DFT results

r2SCAN on r2SCAN+rVV10 geometries predicts that Al on the Hf sublattice paired with a missing O atom at the 180° ferroelectric domain wall on (100) in polar orthorhombic (Pca2₁) HfO<sub>2</sub> (with the tetragonal pattern reversed and the polar layers in register, charge +1, defect at (0, 0, 0) and (0.25, -0.25, -0.25) of the non-polar parent's cell, 3-fold O site, one defect per 51 Å² of wall) (remark: not checked against measurements; the defect partly reverses its neighbours; the defect changes its form as the wall passes; uncorrected for its images' field, which can attract the wall) has a magnitude of the energy change of the defect from one domain to the other of 0.663 eV.
LDA on r2SCAN+rVV10 geometries gives La in place of Hf paired with a vacancy of O at the 180° domain wall on (100) in polar orthorhombic (Pca21) HfO2 (with the tetragonal pattern reversed and the polar layers in register, charge +1, defect at (0, 0, 0) and (0.25, -0.25, -0.25) of the non-polar parent's cell, 3-fold O site, one defect per 51 Å² of wall) (remark: not checked against measurements; uncorrected for its images' field, which can attract the wall) a magnitude of the energy change of the defect from one domain to the other of 0.233 eV.
LDA on r2SCAN+rVV10 geometries predicts that Y in place of Hf paired with a vacancy of O at the 180° domain wall on (110) in polar orthorhombic (Pca21) Hf0.5Zr0.5O2 (with the tetragonal pattern reversed and the polar layers in register, cations ordered in planes that alternate along c, charge +1, defect at (0, 0, 0) and (0.25, -0.25, -0.25) of the non-polar parent's cell, 3-fold O site, one defect per 74 Å² of wall) (remark: not checked against measurements; the defect changes its form as the wall passes; uncorrected for its images' field, which can attract the wall) has a magnitude of the energy change of the defect from one domain to the other of 0.119 eV.
HSE06 on r2SCAN+rVV10 geometries predicts that Al on the Zr sublattice paired with a missing O atom at the 180° ferroelectric domain wall on (100) in polar orthorhombic (Pca2₁) ZrO<sub>2</sub> (wall: tetragonal pattern retained and polar layers in register, charge: +1, defect positions: (0, 0, 0) and (0.25, -0.25, 0.25) in nonpolar parent cell, site: O (CN 3), wall area per complex: 51 Å²) (remark: not checked against measurements; the defect partly reverses its neighbours; uncorrected for its images' field, which can attract the wall) has a magnitude of the energy change of the defect from one domain to the other of 0.123 eV.
LDA on r2SCAN+rVV10 geometries gives a vacancy of O at the 180° domain wall on (100) in polar orthorhombic (Pca21) Hf0.5Zr0.5O2 (with the tetragonal pattern reversed and the polar layers in register, cations ordered in planes that alternate along c, charge +2, defect at (0.25, 0.25, 0.25) of the non-polar parent's cell, 4-fold O site, one defect per 51 Å² of wall) (remark: not checked against measurements; uncorrected for its images' field, which can attract the wall) a magnitude of the energy change of the defect from one domain to the other of 0.106 eV.
LDA on r2SCAN+rVV10 geometries predicts that Al on the Hf sublattice paired with a missing O atom at the 180° ferroelectric domain wall on (100) in polar orthorhombic (Pca2₁) Hf<sub>0.5</sub>Zr<sub>0.5</sub>O<sub>2</sub> (tetragonal distortion pattern reversed, polar layers aligned, cation layers alternating along c, charge state +1, defect pair at (0, 0, 0) and (0.25, -0.25, -0.25) in the nonpolar parent cell, 3-fold coordinated O site, wall area 51 Å² per pair) (remark: not checked against measurements; the defect partly reverses its neighbours; the defect changes its form as the wall passes; uncorrected for its images' field, which can attract the wall) has a magnitude of the energy change of the defect from one domain to the other of 0.471 eV.
LDA on r2SCAN+rVV10 geometries gives Si_Hf at the 180° domain wall on (110) in polar orthorhombic HfO<sub>2</sub> (space group Pca2_1) (with the tetragonal pattern reversed and the polar layers in register, charge 0, defect at (0, 0, 0) of the non-polar parent's cell, one defect per 73 Å² of wall) (remark: not checked against measurements) a magnitude of the energy change of the defect from one domain to the other of 0.000 eV.
HSE06 on r2SCAN+rVV10 geometries gives Y on the Zr sublattice paired with a missing O atom at the 180° ferroelectric domain wall on (100) in polar orthorhombic (Pca2₁) ZrO<sub>2</sub> (with the tetragonal pattern reversed and the polar layers in register, charge +1, defect at (0, 0, 0) and (0.25, -0.25, -0.25) of the non-polar parent's cell, 3-fold O site, one defect per 51 Å² of wall) (remark: not checked against measurements; uncorrected for its images' field, which can attract the wall) a magnitude of the energy change of the defect from one domain to the other of 0.082 eV.
HSE06 on r2SCAN+rVV10 geometries predicts that La in place of Zr paired with a vacancy of O at the 180° domain wall on (100) in polar orthorhombic (Pca21) ZrO2 (with the tetragonal pattern kept and the polar layers in register, charge +1, defect at (0, 0, 0) and (0.25, -0.25, 0.25) of the non-polar parent's cell, 3-fold O site, one defect per 51 Å² of wall) (remark: not checked against measurements; the defect changes its form as the wall passes; the defect's form is only metastable; uncorrected for its images' field, which can attract the wall) has a magnitude of the energy change of the defect from one domain to the other of 0.355 eV.
HSE06 on r2SCAN+rVV10 geometries gives V_O at the 180° (010) domain wall in orthorhombic Pca2_1 HfO<sub>2</sub> (with the tetragonal pattern kept and the polar layers in register, at -1% biaxial strain across the polar axis, charge +2, defect at (0.25, 0.75, 0.25) of the non-polar parent's cell, 3-fold O site, one defect per 53 Å² of wall) (remark: not checked against measurements; uncorrected for its images' field, which can attract the wall) a magnitude of the energy change of the defect from one domain to the other of 0.021 eV.
r2SCAN on r2SCAN+rVV10 geometries predicts that La on the Hf sublattice paired with a missing O atom at the 180° ferroelectric domain wall on (100) in polar orthorhombic (Pca2₁) Hf<sub>0.5</sub>Zr<sub>0.5</sub>O<sub>2</sub> (tetragonal pattern preserved, polar layers aligned, layered cation ordering along c, charge state +1, defect at (0, 0, 0) and (0.25, -0.25, -0.25) in the nonpolar parent cell, 3-fold coordinated O site, one defect per 51 Å² of wall area) (remark: not checked against measurements; uncorrected for its images' field, which can attract the wall) has a magnitude of the energy change of the defect from one domain to the other of 0.773 eV.
LDA on r2SCAN+rVV10 geometries gives Y_Hf at the 180° domain wall on (100) in polar orthorhombic HfO<sub>2</sub> (space group Pca2_1) (tetragonal mode preserved across the wall, polar layers in registry, charge state -1, defect at (0.5, 0, 0.5) in the nonpolar parent cell, one defect per 51 Å² of wall) (remark: not checked against measurements; uncorrected for its images' field, which can attract the wall) a magnitude of the energy change of the defect from one domain to the other of 0.002 eV.
HSE06 on r2SCAN+rVV10 geometries predicts that Si_Hf at the 180° domain wall on (010) in polar orthorhombic Hf<sub>0.5</sub>Zr<sub>0.5</sub>O<sub>2</sub> (space group Pca2_1) (with the tetragonal pattern kept and the polar layers in register, cations ordered in planes that alternate along c, at -2% biaxial strain across the polar axis, charge 0, defect at (0, 0, 0) of the non-polar parent's cell, one defect per 53 Å² of wall) (remark: not checked against measurements) has a magnitude of the energy change of the defect from one domain to the other of 0.005 eV.
PBEsol on r2SCAN+rVV10 geometries predicts that the N_O defect at the head-to-tail 90° (011) domain wall in Pca21 Hf<sub>0.5</sub>Zr<sub>0.5</sub>O<sub>2</sub> (a twin that exchanges b and c, by the operation (a,c,b), cations ordered in planes that alternate along a, charge -1, defect at (0.25, 0.75, 0.75) of the non-polar parent's cell, 3-fold O site, one defect per 75 Å² of wall) (remark: not checked against measurements; the periodic cell distorts the wall's potential step; uncorrected for its images' field, which can attract the wall) has a magnitude of the energy change of the defect from one domain to the other of 0.001 eV.
HSE06 on r2SCAN+rVV10 geometries predicts that the N_O defect at the head-to-tail 90° (011) domain wall in Pca21 HfO<sub>2</sub> (a twin that exchanges b and c, by the operation (a,c,b), charge -1, defect at (0.25, 0.75, 0.75) of the non-polar parent's cell, 3-fold O site, one defect per 74 Å² of wall) (remark: not checked against measurements; the periodic cell distorts the wall's potential step; uncorrected for its images' field, which can attract the wall) has a magnitude of the energy change of the defect from one domain to the other of 0.000 eV.
r2SCAN+rVV10 gives Ge in place of Zr at the 180° domain wall on (010) in polar orthorhombic (Pca21) ZrO2 (with the tetragonal pattern kept and the polar layers in register, charge 0, defect at (0, 0, 0) of the non-polar parent's cell, one defect per 54 Å² of wall) (remark: not checked against measurements) a magnitude of the energy change of the defect from one domain to the other of 0.000 eV.
r2SCAN on r2SCAN+rVV10 geometries predicts that a proton bound to oxygen at the 180-degree domain wall on (010) in polar orthorhombic (Pca21) ZrO<sub>2</sub> (DW type: tetragonal pattern conserved with no polar-layer offset, charge: +1, defect position in nonpolar parent cell: (0.25, 0.75, 0.25), site: 3-fold O, DW area per defect: 54 Å²) (remark: not checked against measurements; the proton changes its anion as the wall passes; uncorrected for its images' field, which can attract the wall) has a magnitude of the energy change of the defect from one domain to the other of 0.008 eV.
LDA on r2SCAN+rVV10 geometries predicts that Hf_Zr at the 180° domain wall on (100) in polar orthorhombic ZrO<sub>2</sub> (space group Pca2_1) (tetragonal mode preserved across the wall, polar layers in registry, charge state 0, defect at (0, 0, 0) in the nonpolar parent cell, one defect per 51 Å² of wall) (remark: not checked against measurements) has a magnitude of the energy change of the defect from one domain to the other of 0.000 eV.